Computed values

PET-MAD-S 1.6 (machine-learned potential) run on Cs2LiRhF6 in P-3m1, +1% uniaxial strain along [11-20] finished: elastic strain energy = 0.203 meV per atom, σ (uniaxial, tension positive) = 0.374 GPa
GFN1-xTB (tight binding) run on wurtzite GaAs in P63mc, +3% biaxial strain in the (11-20) plane finished: elastic strain energy = 14.90 meV per atom, average in-plane normal stress (+ tensile, − compressive) = 3.208 GPa
HSE06 hybrid DFT run on Ti3Cu2In3 in P-62m, #189, biaxial ε∥ = +1.6%, (0001) plane (remark: doubtful) finished: elastic strain energy = 5.075 meV per atom, average in-plane normal stress (+ tensile, − compressive) = 2.906 GPa
SevenNet-l3i5 (machine-learned potential) run on Pt2Pd8MgInGe2 in I4/mmm, #139, biaxial ε∥ = +2.4%, (001) plane finished: elastic strain energy = 6.234 meV per atom, average in-plane normal stress (+ tensile, − compressive) = 2.397 GPa
PET-MAD-S 1.6 (machine-learned potential) run on ordered Ta0.5Nb0.5Pd3 in P-6m2, #187, biaxial ε∥ = -1%, (11-20) plane finished: elastic strain energy = 2.862 meV per atom, average in-plane normal stress (+ tensile, − compressive) = -3.032 GPa
optPBE-vdW run on chalcopyrite CdSnAs2, +2% uniaxial deformation along [100] finished: elastic strain energy = 1.356 meV per atom, σ (uniaxial, tension positive) = 0.776 GPa
DFT (PBEsol) run on Mg2CdS2Te in Cmc21, #36, biaxial ε∥ = +1.5%, (001) plane finished: elastic strain energy = 2.705 meV per atom, average in-plane normal stress (+ tensile, − compressive) = 1.150 GPa
DFT (PBEsol) run on CdZnGeSe4 in I-4, #82, biaxial ε∥ = -4.5%, (001) plane finished: elastic strain energy = 28.18 meV per atom, average in-plane normal stress (+ tensile, − compressive) = -4.194 GPa